Within rev-vdW-DF2, tetragonal PdTiZr in P4/nmm, no. 129 (-0.8% biaxial strain in the (001) plane) is found to have a density of electronic states g(E) within roughly 0.2 eV on either side of the Fermi level of 0.897 states/eV per atom, a strain energy of 0.865 meV per atom and a mean biaxial stress (tension positive) of -0.581 GPa.

Within mTASK, tetragonal NiPb<sub>2</sub>YZn in I-4m2, no. 119 is found to have a density of electronic states g(E) within roughly 0.2 eV on either side of the Fermi level of 0.246 states/eV per atom.

Within WC, hexagonal AsTi in P-6m2, no. 187 (-3% biaxial strain in the (0001) plane) is found to have a density of electronic states g(E) within roughly 0.2 eV on either side of the Fermi level of 0.790 states/eV per atom, a mean carrier speed at the Fermi energy of 2.588 10⁵ m/s, a spin polarisation in the vicinity of the Fermi level of -22.13 % and a max. atomic spin moment m<sub>s</sub> of 0.455 μB.

Within GGA-PBEsol, monoclinic ordered Mg<sub>0.25</sub>Cd<sub>0.25</sub>Zn<sub>0.5</sub>Se<sub>0.75</sub>S<sub>0.25</sub> in Cm, no. 8 is found to have a CBM effective mass of 0.13 m0.

Within HSE, tetragonal As<sub>2</sub>B<sub>3</sub>InSb<sub>2</sub> in P-4m2, no. 115 (on the lattice of InB3P2Sb2) (remark: without LO-TO splitting) is found to have a top zone-centre optical mode of 675 1/cm.

Mg3La2Cu in Pmm2 was studied in PET-OMAD-S (machine-learned potential), where its maximum phonon frequency at Γ (simulation cell) equals 248.7 1/cm.

CsSnGaF6 in P1 (-1.2% uniaxial strain along [001]) was studied in GGA-PBEsol, where its lattice parameter along the a axis equals 5.664 angstrom, its unit cell dimension b equals 5.701 angstrom, its unit-cell edge length c equals 5.742 angstrom, its mass density equals 4.417 g/cm³, its longest F bond length in the first coordination shell equals 2.208 angstrom and its average transverse strain equals 0.225 %.

Within MACE-MPA-0 (machine-learned potential), trigonal ordered Al<sub>0.5</sub>Ga<sub>1.5</sub>NAs in P3m1, no. 156 is found to have an E<sub>f</sub> of -0.2 eV/atom.

Within MACE-MPA-0 (machine-learned potential), HfGeAs in P4/nmm (remark: without LO-TO splitting) is found to have a top zone-centre optical mode of 184 1/cm.

trigonal CdO<sub>3</sub>SnZn in P-3m1, no. 164 was studied in HSE, where its mean atomic volume equals 13 Å^3/atom.

Within GGA-PBEsol, Sn2Ge3Se2S3 in Cm is found to have an E<sub>f</sub> of -0.3 eV/atom.

Within r2SCAN+SOC, tetragonal ordered PbSe<sub>0.8</sub>Te<sub>0.2</sub> in I4/mmm, no. 139 (remark: doubtful: it includes the strain energy of another functional's geometry) is found to have an E<sub>f</sub> of -0.5 eV/atom.

Within GGA-PBEsol, triclinic ordered ScTe<sub>0.5</sub>Se<sub>1.5</sub> in P1, no. 1 (-3% biaxial strain in the (010) plane) is found to have a mean atomic volume of 24 Å^3/atom.

monoclinic LiNb<sub>3</sub>O<sub>8</sub> in Cm, no. 8 was studied in HSE06+BSE, where its binding energy E<sub>bind</sub> of the lowest momentum-direct exciton equals 0.835 eV and its refractive index n at 589 nm with electron-hole interaction equals 2.238.

Within r²SCAN, orthorhombic ordered Rb<sub>0.5</sub>K<sub>0.5</sub>AuSe<sub>0.5</sub>S<sub>0.5</sub> in Amm2, no. 38 is found to have a lattice parameter along the a axis of 6.719 angstrom, a unit cell dimension b of 6.611 angstrom, a unit-cell edge length c of 8.201 angstrom, a mass density of 5.739 g/cm³, a nearest-neighbor distance averaged over all atoms of 2.685 angstrom and a mean separation ⟨d⟩ between selenium and its 2 closest neighbors of 2.438 angstrom.

Within r2SCAN-L, orthorhombic Cu<sub>2</sub>SnTe<sub>3</sub> in Imm2, no. 44 (-0.8% biaxial strain in the (001) plane) is found to have a density of electronic states g(E) within roughly 0.2 eV on either side of the Fermi level of 0.108 states/eV per atom.

Within GGA-PBEsol, InGaAl4As6 in P3m1 is found to have a lowest q = 0 optical phonon frequency ν<sub>opt</sub> (minus sign if imaginary) of 34.14 1/cm, an orientation-averaged phonon thermal conductivity at 300 K of 19.34 W/(m K), a lattice thermal conductivity perpendicular to the c axis at 300 K of 23.90 W/(m K) and an average lattice thermal conductivity of the isotopically pure crystal at 300 K of 19.44 W/(m K).

Within GGA-PBEsol, tetragonal Mo<sub>3</sub>TaTi in I4mm, no. 107 is found to have a compression modulus of 224 GPa.

Within GGA-PBEsol, rhombohedral BeS<sub>4</sub>TeZn<sub>4</sub> in R3m, no. 160 (remark: doubtful: the gap is so narrow that the bands may be inverted) is found to have a reciprocal of the direction-averaged inverse hole effective mass of 0.267 m0.

trigonal Br<sub>6</sub>Na<sub>2</sub>Th in P-31m, no. 162 was studied in r2SCAN+D3(BJ), where its mass density equals 4.238 g/cm³, its nearest-neighbor distance averaged over all atoms equals 2.874 angstrom, its lattice parameter along the a axis equals 7.334 angstrom, its unit-cell edge length c equals 6.371 angstrom and its mean Na-site bond distance (CN = 6) equals 2.953 angstrom.

rhombohedral AsBaClSr in R3m, no. 160 was studied in r²SCAN, where its mass density equals 4.092 g/cm³, its nearest-neighbor distance averaged over all atoms equals 3.169 angstrom, its lattice parameter along the a axis equals 4.627 angstrom, its unit-cell edge length c equals 22.01 angstrom and its mean Ba-site bond distance (CN = 6) equals 3.298 angstrom.

tetragonal AlMg<sub>2</sub>NaS<sub>4</sub> in I-42m, no. 121 was studied in PET-MAD-S 1.6 (machine-learned potential), where its mean atomic volume equals 23 Å^3/atom.

Within r²SCAN, orthorhombic AsGa<sub>4</sub>N<sub>2</sub>P in Pmm2, no. 25 is found to have a mass density of 5.379 g/cm³, a nearest-neighbor distance averaged over all atoms of 2.119 angstrom, a lattice parameter along the a axis of 3.561 angstrom, a unit cell dimension b of 7.136 angstrom, a unit-cell edge length c of 5.015 angstrom and an average Ga-site bond length (first coordination sphere) of 2.164 angstrom.

trigonal BaIrO<sub>6</sub>Si in P312, no. 149 (-2% uniaxial strain along [11-20]) was studied in GGA-PBEsol (remark: doubtful), where its lowest q = 0 optical phonon frequency ν<sub>opt</sub> (minus sign if imaginary) equals 80.82 1/cm.

scheelite-type YVO4 in I41/a (-1% uniaxial strain along [001]) was studied in PBE0, where its calculated energy band gap equals 5.1 eV. As measured, unstrained YVO4 (I41/amd) has a band gap of 3.5 eV (host of activated phosphor).

tetragonal B<sub>2</sub>GeMgN<sub>4</sub> in I-42m, no. 121 (at 4 GPa) was studied in GLLB-SC, where its calculated minimum direct band gap equals 5.543 eV.

Ba2CuAgGe6 in Amm2 was studied in r²SCAN, where its density of electronic states g(E) within roughly 0.4 eV on either side of the Fermi level equals 0.245 states/eV per atom, its maximum phonon frequency at Γ (simulation cell) equals 204.5 1/cm and its excess enthalpy over a mechanical mixture of I4mm BaCuGe<sub>3</sub> and I4mm BaAgGe<sub>3</sub> equals -4.456 meV per atom.

hexagonal Ga<sub>2</sub>Pt<sub>3</sub>Sr in P6/mmm, no. 191 was studied in PET-OMAD-S (machine-learned potential), where its E<sub>f</sub> equals -0.9 eV/atom.

Within rMS-RPBEl, tetragonal Cl<sub>4</sub>CsF<sub>2</sub>KMn in I-4m2, no. 119 is found to have a CBM effective mass of 2.14 m0.

orthorhombic B<sub>4</sub>InTi<sub>3</sub> in Pmmm, no. 47 was studied in GGA-PBEsol, where its mean atomic volume equals 11 Å^3/atom.

Within r²SCAN, orthorhombic CNZr<sub>4</sub> in Cmmm, no. 65 (remark: without LO-TO splitting) is found to have a top zone-centre optical mode of 589 1/cm.

Within HSE, hexagonal Hg<sub>3</sub>Pt<sub>2</sub>Sr in P6/mmm, no. 191 (+2.25% shear strain between [0001] and [11-20]) is found to have a calculated energy band gap of 0.0 eV.